DFT results

When the elementary step CH3OH* ⟶ CH3O* + H* on a Ru(0001) surface precovered with 4-isopropyltoluene at 0.6 nm⁻² (1.59 nm² cell, cymene: p-cymene) is calculated with r2SCAN+rVV10//rev-vdW-DF2 (remark: the same calculation in rev-vdW-DF2 missed its lab check on clean surfaces' barriers), the forward activation barrier from the adsorbed reactant is 0.73 eV and the reverse reaction barrier with respect to separately adsorbed products is 1.43 eV.
We ran RPBE//rev-vdW-DF2 on the reaction Rh(Me-amd)(CO)2* → Rh(CH3NC(CH3)NCH2)(CO)2* + H* on Rh(111) precovered with 10.2 Si per nm² (1.57 nm² cell, Me-amd: N,N'-dimethylacetamidinate) (remark: the surface itself rearranges) and found that its forward activation barrier from the adsorbed reactant is 1.56 eV.
When CH3CH2OH(ads) → CH3CHOH(ads) + H(ads) on Ir(111) at a CH2CHCH2 precoverage of 2.9 nm⁻² (1.03 nm² cell) is calculated with RPBE//rev-vdW-DF2 (remark: the reactant is unbound in this method, so this means little), the forward activation barrier from the adsorbed reactant is 1.43 eV.